Simulation summary

1. three-coordinated O vacancy next to Ta and Sc dopants in HfO2 (Δμ(O) = −1.6 eV): VASP (HSE06 single points, Freysoldt) thermal ionisation energy of the first trapped electron 2.00 eV, effective correlation energy U 0.139 eV, E_bind 0.605 eV
2. threefold vacancy beside La in ZrO2 at Δμ(O) = −4 eV: VASP (PBEsol, Makov-Payne) thermal ionisation energy of the first trapped electron 0.929 eV, vertical excitation energy of the first trapped electron to the conduction band edge 1.72 eV, effective correlation energy U 0.729 eV, E_bind 0.840 eV
3. fourfold vacancy beside Sn and Sc in Y2O3 at Δμ(O) = −2 eV: our DFT code (r2SCAN, Freysoldt) thermal ionisation energy of the first trapped electron 2.86 eV, vertical excitation energy of the first trapped electron to the conduction band edge 4.36 eV, effective correlation energy U -0.226 eV